Measurements on CaAl2O4 (P21/c) find a density of 2.98 g/cm³ (printed as relative density). According to r²SCAN+rVV10, CaAl2O4 (P21/m) has a theoretical density of 3.66 g/cm³, a signed distance to the hull of all other phases (positive above) of -16 meV/atom and a cohesive energy per atom of 6.40 eV/atom.
At the r2SCAN level, a (110)-oriented surface of Mg3Au2 (I4/mmm) shows a vacuum work function of 4.08 eV.